gas-phase EI fragmentation pathway CHClBrI + e⁻ → CHBrI + Cl⁺ + 2e⁻ by ωB97M-V//ωB97X-D3(BJ) => thermochemical threshold energy at 0 K 16.17 eV
gaseous GeCl3(Me-amd), Me-amd: N,N'-dimethylacetamidinato by PBE0-D3(BJ) => shortest Ge-Cl distance (centre to ligand) 2.155 Å, longest Ge-Cl distance (centre to ligand) 2.199 Å, shortest Ge-N distance (centre to ligand) 1.898 Å, longest Ge-N distance (centre to ligand) 2.088 Å, intrinsic atomic orbital charge on the central Ge 1.11 e, Bader charge on the central Ge 2.08 e
[Ru(CH₃S)(H₂O)₅]2+ (solvent: water), octahedral, doublet, ligand bound by 1 thiol S; ligand, in any protonation state: methanethiolate by ωB97M-V/SMD//B3LYP-D4 with no outer waters => intrinsic atomic orbital charge on Ru 1.08 e, intrinsic atomic orbital charge on the methanethiolate ligand -0.08 e, mean intrinsic atomic orbital charge per water ligand 0.20 e, intrinsic atomic orbital charge on the most positive H 0.446 e, spin population on Ru 0.67
BPSG dielectric containing three boron and two phosphorus atoms per 14 silicon atoms (represented by Si₂₈B₆P₄O₇₅), reaction Si-O + HF → Si-F + H-O of one molecule with one Si-O bond, for one representative 1.62 Å Si–O bond, attacked Si coordinated by 4 O, leaving O by 2 Si, Si–O–Si angle 143° by PBE0-D3(BJ) on r2SCAN+rVV10 geometries (remark: the glass is a bond-switching model) => theoretical gap of the cell at Γ (before the molecule comes) 7.73 eV, theoretical gap of the cell at Γ (with the molecule beside it, before it reacts) 7.80 eV, theoretical gap of the cell at Γ (in the product) 7.69 eV
hexagonal Zr₄Al₃ (P6/mmm), interstitial Zr (Zrᵢ) by DFT-PBEsol (remark: the same calculation in r2SCAN missed its lab check on diffusion in compounds; its lowest form is Zr on Al's site plus Al interstitial; a lower path may exist) => saddle-point energy relative to the unreconstructed defect (along c) 0.68 eV
interstitial Cl in amorphous In-Ga-O with an In/Ga atomic ratio of 1/2, relative to ½Cl₂ with E_F at the conduction band minimum, for a site whose q = -1 configuration is chloride, Cl bridging Ga at 2.47 Å and In at 2.50 Å by DFT-r2SCAN (remark: a learned potential made the glass; not checked against measurements; one site in one model) => formation energy (charge -1) -0.47 eV
aqueous cleavage of the Si-C bond of Si(OH)3-CH2Cl (a cluster model of a low-k film, as made or after a plasma) by acid hydrolysis with H3O⁺, with 3 extra water molecules treated explicitly, 1 mol L⁻¹ etchant, direct pathway involving no adduct by DLPNO-CCSD(T)/CBS//B3LYP-D4 plus ωB97M-V/SMD solvation (remark: this method missed its lab check; the change with temperature is unreliable; probably too high, as the hydronium must stay beside the bond) => log10 of the Eyring rate per bond in s⁻¹ (80 °C, 1 mol/L of etchant) -19.5, log10 of the Eyring rate per bond in s⁻¹ (160 °C, 1 mol/L of etchant) -15.4
charge-compensated Sb-doped tetragonal HfO₂ (P42/nmc) with Sb on 18.8% of cation sites and vacancies on 4.69% of O sites, stress-free, Hf₂₆Sb₆O₆₁ SQS supercell, one configuration by r2SCAN+rVV10 (remark: the tetragonal cell is distorted, and is tetragonal only on average) => mean Born effective charge of Sb 4.23 e, mean Born effective charge of Hf 5.27 e, mean Born effective charge of O -2.66 e
wurtzite GaN (P63mc), Ru on Ga's site, charge +1, no free-carrier scattering, 1e20 defects/cm³ by r2SCAN + T-matrix and Boltzmann transport (remark: this method missed its lab check on dopants that give free carriers; the defect's scattering is probably a little low) => mean phonon-defect scattering rate from the force-constant change alone (1 THz) 0.020 ns⁻¹, mean phonon-defect scattering rate from the force-constant change alone (1.5 THz) 0.12 ns⁻¹, mean phonon-defect scattering rate from the force-constant change alone (2 THz) 0.46 ns⁻¹, mean phonon-defect scattering rate from the force-constant change alone (3 THz) 5.6 ns⁻¹, mean phonon-defect scattering rate from the force-constant change alone (4 THz) 56 ns⁻¹, mean phonon-defect scattering rate from the force-constant change alone (6 THz) 29 ns⁻¹
oxidation by aqueous peracetic acid (PAA) of the Si-H bond in silicon modeled as a Si(SiH₃)₂F-H cluster, stepwise oxidation mechanism, 3 additional explicit waters, etchant concentration 1 mol/L by PBE0-D3(BJ)/SMD//B3LYP-D4 (remark: this method missed its lab check) => Gibbs energy of the reactant complex relative to the separated reactants (25 °C) 26.7 kJ/mol, Gibbs energy of the first transition state relative to the separated reactants (Si-O forms and 2 H transfers, 25 °C) 39.1 kJ/mol, Gibbs energy of the intermediate relative to the separated reactants (adduct, 25 °C) 38.9 kJ/mol, Gibbs energy of the second transition state relative to the separated reactants (H-O forms, Si-H breaks, O-O breaks and H transfer, 25 °C) 71.3 kJ/mol, Gibbs energy of the product complex relative to the separated reactants (25 °C) -418.6 kJ/mol
formation of dissolved [Ni(SO₄)(H₂O)₅] from [Ni(H₂O)₆]²⁺ and SO₄²⁻ in water with release of H₂O, ligand, in any protonation state: sulfate by PBE0-D3(BJ)/SMD//B3LYP-D4 with no outer waters (remark: the same calculation in ωB97M-V/SMD missed its lab check; the method's mean absolute error on like measurements is 8.8 log units) => log10 of the binding constant at 25 °C 11.7
silicon at a Σ3 (112)[1-10] symmetrical tilt grain boundary in face-centered cubic rhodium, substitutional (Rh replaced), solute loading 1.41 atoms per nm² by r2SCAN + Landauer transport (remark: this method missed its lab check on pure metals' clean boundaries; may not be converged) => specific resistance added to the clean boundary's 0.062 fΩ m², specific resistance 0.430 fΩ m², mean electron reflection probability 49.9 %, Landauer conductance per area 1.160 ×10¹⁵ S/m²
amorphous In-Ga-Zn-O (In:Ga:Zn = 2:3:1), O atom (bonded to 3 In; 3.72 Å from the defect) at interstitial H (charge -1; as a hydroxyl; nearest metals Zn at 2.4 Å, In at 2.5 Å, In at 2.5 Å, In at 2.6 Å and In at 2.9 Å) by HSE06 on r2SCAN geometries (remark: such values missed their lab check; a learned potential made the glass; metals trap two of the electrons, and in HSE06 such forms are almost never as stable as charge +1; includes a lasting rearrangement of the glass) => quadrupole coupling C_Q of ¹⁷O 6.64 MHz
α-cristobalite SiO2(101) with 4.9 single silanols per nm², reaction O-TaCl4* + BH3 → O-TaHCl3* + BH2Cl (ligand swap with a co-reactant; following O-H* + TaCl5 → O-TaCl4* + HCl; the grafted Ta is bonded to one O and one OH of the surface), 1.63 nm² cell by r2SCAN+rVV10 => length of the new Ta-H bond in the product 1.73 Å
polar o-phase (Pca21) HfO₂ (110) film with 10 layers of metal ions and vacuum on both sides, polar axis ∥ c, adsorbate-free by one-shot HSE06 on r2SCAN+rVV10 orbitals and geometries (remark: not checked against measurements; the k-mesh can miss a band edge) => electron affinity (from the bulk band edge, mean of both faces) 0.73 eV
amorphous Si3N4, one He atom, at one cell's lowest site, centred 2.7 Å from the nearest atom of the undisturbed glass, closest contact He to N 2.72 Å, at rest by r2SCAN+rVV10 (remark: a learned potential made the glass) => Bader charge of He -0.03 e, largest displacement of an atom of the glass 0.03 Å, strain energy of the glass 0.00 eV